Calculated properties

* ScCoGa (No. 189): r2SCAN meta-GGA DOS at the Fermi level 0.58 per eV per atom
* CaCu$_2$O$_2$ (No. 141): r2SCAN meta-GGA r2SCAN band gap without spin-orbit coupling 1.70 eV